Computed values

RPBE gives GB diffusion of Te in the Σ5 (210)[001] symmetric tilt GB of fcc Ag (remark: the same calculation in r2SCAN missed its lab check; may depend on the cell's width) an E_m of the Te–vacancy complex on Ag sites, ∥ [001] of 0.41 eV.